Calculated properties

Task: estimate the PBEsol on r2SCAN+rVV10 geometries result for a free-standing (110) slab of polar orthorhombic (Pca21) HfO₂ with 8 cation layers (polar axis c, at -3% biaxial strain, bare) (remark: not checked against measurements; it may have no barrier to the lower form; only metastable).
Answer: E_surf (mean of both faces, relative to the equally strained crystal) 1.85 J/m^2, E_rel (ref. bulk m-phase, P21/c, at zero strain) 645.1 meV per cation and absolute value of the vacuum-level discontinuity across the film 0.01 eV

Q: What does r2SCAN+rVV10 give for a free-standing (110) slab of polar orthorhombic (Pca21) ZrO₂ with 8 cation layers (polar axis c, with 3 NH3 taken up on each face per 37 Å² cell) (remark: not checked against measurements)?
A: The E_surf (mean of both faces, relative to the crystal and free NH3 at 0 K) is 0.32 J/m^2, the E_rel w.r.t. monoclinic P21/c bulk and NH₃(g) at 0 K is 127.3 meV per cation, the energy of the parent bulk crystal relative to the bulk monoclinic (P21/c) phase is 34.8 meV per cation and the total-energy change on adsorption per NH₃ added to the pristine slab (negative if stabilizing) is -1.211 eV.

Q: What does r2SCAN+rVV10 give for a free-standing (100) film of 6 cation layers cut from anatase (I41/amd) TiO2 (bare) (remark: not checked against measurements)?
A: The E_surf (mean of both faces) is 0.95 J/m^2 and the absolute value of the vacuum-level discontinuity across the film is 0.00 eV.

Q: What does PBEsol on r2SCAN+rVV10 geometries give for a free-standing (001) slab of monoclinic (P21/c) Hf₀.₅Zr₀.₅O₂ with 6 cation layers (Hf and Zr in alternate planes, with 2 NH3 taken up on each face per 27 Å² cell) (remark: not checked against measurements)?
A: The E_surf (mean of both faces, relative to the crystal and free NH3 at 0 K) is 0.31 J/m^2, the E_rel w.r.t. monoclinic P21/c bulk and NH₃(g) at 0 K is 85.2 meV per cation, the energy of the parent bulk crystal relative to the bulk monoclinic (P21/c) phase is 0.1 meV per cation and the total-energy change on adsorption per NH₃ added to the pristine slab (negative if stabilizing) is -1.089 eV.

Q: What does RPBE//rev-vdW-DF2 give for the (111) surface of Rh2Si (Pnma) (outer planes as cut: Rh/Rh/Si/Si at depths of 0.0/0.2/0.8/1.0 Å, axes: 5.5 × 3.9 × 7.4 Å) (remark: not checked against measurements)?
A: The E_surf (at mid-range chemical potentials) is 1.81 J/m^2.

Task: estimate the r2SCAN on r2SCAN+rVV10 geometries result for free-standing wz-ZnO(0001) (bulk space group P6_3mc, thickness of 6 cation layers) (2×2 cell, with 2 × (F⁻ added on the positive face and H⁺ added on the negative face) per 36 Å² cell) (remark: not checked against measurements).
Answer: E_surf (mean of both faces, relative to the crystal and free HF at 0 K) 0.32 J/m^2 and total energy minus the energies of bulk wurtzite (B4, P63mc) and isolated HF at 0 K 59.6 meV per cation

Q: What does r2SCAN+rVV10 give for a free-standing (0001) film of 10 cation layers cut from wurtzite (P63mc) AlN (2×2 cell, with 3 × (F⁻ added on the positive face and H⁺ added on the negative face) per 33 Å² cell) (remark: not checked against measurements)?
A: The E_surf (mean of both faces, relative to the crystal and free HF at 0 K) is 0.06 J/m^2, the total energy minus the energies of bulk wurtzite (B4, P63mc) and isolated HF at 0 K is 6.0 meV per cation and the formation energy per pair of surface charges from the clean film and HF (negative when energetically favoured) is -5.674 eV.

Q: What does one-shot HSE06 on r2SCAN+rVV10 orbitals and geometries give for a free-standing (001) film of 6 cation layers cut from β (C2/m) Ga2O3 (indexed on a 12.2 × 3.0 × 5.8 Å cell, 2×1 cell, with 5 H2O taken up on each face per 37 Å² cell) (remark: the same calculation in r2SCAN+rVV10 missed its lab check)?
A: The E_surf (mean of both faces, relative to the crystal and free H2O at 0 K) is -0.88 J/m^2 and the total-energy change on adsorption per H₂O added to the pristine slab (negative if stabilizing) is -1.080 eV.

Task: estimate the optB88-vdW//rev-vdW-DF2 result for the (10-10) surface of Pd2Si (P-62m) (outer planes as cut: Pd2Si/Pd/Si/Pd at depths of 0.0/1.5/1.9/2.2 Å) (remark: not checked against measurements).
Answer: E_surf 1.52 J/m^2